Cl6 Cs2 Hg1 U1 (space group #11) was studied in r²SCAN+rVV10, where its net spin moment equals 0.20 μ_B/atom. C14H4N2O8Pb2 (space group #15) was studied in r²SCAN+rVV10, where its electron occupation of the 2p subshell per oxygen atom equals 4.7, its band center ε_2p − E_VBM of occupied O states equals -3.04 eV, its electron occupation of the 2p subshell per nitrogen atom equals 3.5, its band center ε_2p − E_VBM of occupied N states equals -4.52 eV, its electron occupation of the 1s subshell per hydrogen atom equals 0.7 and its band center ε_1s − E_VBM of occupied H states equals -6.00 eV. Within DFT-r2SCAN, TiMnRhGe (space group F-43m) is found to have an average electron effective mass of 2.40 m_e. AgIn2SbTe2 (space group I-4m2) was studied in r²SCAN+rVV10, where its density-of-states mass of conduction electrons equals 0.028 m_e, its CB effective density of states at 300 K equals 1.1e+17 cm⁻³, its CB1–CB2 separation equals 1.52 eV, its effective mass of a hole (m*h) equals 0.40 m_e, its hole DOS effective mass equals 0.92 m_e and its effective density of states at the valence band edge at 300 K equals 2.2e+19 cm⁻³. Within r²SCAN with spin–orbit coupling, CsRbAuP (space group P21/m) is found to have a spin-orbit-induced spin splitting in the valence band of 0.00 meV, a valence-band spin-splitting constant of 0.00 eV Å, a SOC-induced conduction-band spin splitting of 0.00 meV and a conduction-band spin-splitting coefficient α of 0.00 eV Å. Br7 K1 Sn2 Tl2 (space group #44) was studied in r²SCAN+rVV10, where its mean Bader charge on potassium atoms equals 0.89 e, its mean Bader charge on thallium atoms equals 0.67 e, its mean Bader charge on tin atoms equals 1.15 e and its mean Bader charge on bromine atoms equals -0.65 e. Ba1 Sb2 Te4 (space group #63) was studied in r²SCAN+rVV10, where its nearest-neighbour bond length d(Sb–Te) equals 2.98 angstrom and its nearest-neighbour bond length d(Ba–Te) equals 3.37 angstrom. Within r²SCAN shifted to the HSE06 gap, Ag2 As2 Hf1 O6 (space group #12) is found to have a n∞ of 1.98, an optical permittivity ε_opt of 3.93, a refractive index at 589 nm of 2.05, a birefringence Δn at long wavelengths of 0.090, an optical birefringence at 589 nm of 0.115 and a νd of 20. Within DFT-r2SCAN, Ni4 Zn1 (space group #87) is found to have a bulk modulus of 196 GPa. Pd2 Sr2 Zn3 (space group #12) was studied in DFT-r2SCAN, where its Sr-4d N(EF) per eV per Sr atom equals 0.60, its Pd-4d N(EF) per eV per Pd atom equals 0.13 and its Zn-3d N(EF) per eV per Zn atom equals 0.007. Within DFT-r2SCAN, B2 La1 Pt8 Sr1 (space group #191) is found to have a total DOS at the Fermi energy calculated with SOC of 0.35 per eV per atom. Al1 H1 Se2 (space group #6) was studied in r²SCAN+rVV10, where its average electron effective mass equals 0.95 m_e. BaP3 (space group P21/c) was studied in r²SCAN+rVV10, where its density-of-states mass of conduction electrons equals 2.8 m_e, its CB effective density of states at 300 K equals 1.2e+20 cm⁻³, its CB1–CB2 separation equals 0.00 eV, its effective mass of a hole (m*h) equals 1.2 m_e, its hole DOS effective mass equals 2.2 m_e and its effective density of states at the valence band edge at 300 K equals 8.2e+19 cm⁻³. Ag1 Bi2 F1 S3 (space group #11) was studied in DFT-r2SCAN, where its C11 equals 61.1 GPa, its C12 equals 40.8 GPa, its C13 equals 40.4 GPa, its C22 equals 96.3 GPa, its C23 equals 29.9 GPa and its C33 equals 39.1 GPa. Within DFT-r2SCAN, Np2 Pt3 Rh3 (space group #47) is found to have an average volume per atom of 17.0 Å³ per atom. Ca4P2O (space group I4/mmm) was studied in DFT-r2SCAN, where its modulus of rigidity equals 48.6 GPa, its elastic modulus (E) equals 117 GPa, its Poisson's ratio equals 0.21, its density equals 2.61 g/cm^3, its bulk modulus −V(∂P/∂V) equals 66.8 GPa and its AU equals 0.11. C1 Sb1 Zr2 (space group #166) was studied in DFT-r2SCAN, where its ⟨V_Bader⟩(Zr) equals 14.0 Å3, its ⟨V_Bader⟩(C) equals 15.6 Å3 and its ⟨V_Bader⟩(Sb) equals 29.6 Å3. Within r²SCAN+U+rVV10, Mn5 O12 V1 (space group #12) is found to have a Pugh's ductility index (B/G) of 1.51, a speed of longitudinal sound waves of 5.70 km s⁻¹, a shear-wave speed cs of 3.38 km s⁻¹, a mean sound velocity vm of 3.74 km s⁻¹, a Debye temperature (ΘD) of 509 K and a κ_min of 1.4 W/m·K. In1 Mo3 S3 (space group #176) was studied in DFT-r2SCAN, where its average volume per atom equals 20.8 Å³ per atom. Within r²SCAN+rVV10, Cr1 P1 S3 Te1 (space group #12) is found to have a modulus of rigidity of 17.1 GPa, an elastic modulus (E) of 42.3 GPa, a Poisson's ratio of 0.24, a density of 3.65 g/cm^3, a bulk modulus −V(∂P/∂V) of 21.3 GPa and an AU of 3.4. C14H14Zr (space group #9) was studied in DFT-HSE06, where its theoretical minimum direct energy gap equals 4.31 eV and its theoretical band gap with SOC equals 4.30 eV. N3 Np1 Pu2 (space group #71) was studied in DFT-r2SCAN, where its ΔHf equals -1.57 eV atom⁻¹. Br6 In1 Pa1 Tl1 (space group #163) was studied in r²SCAN+rVV10, where its ΔHf equals -1.30 eV atom⁻¹. Within DFT-r2SCAN, B2 Cr5 P1 (space group #140) is found to have a bulk modulus of 180 GPa.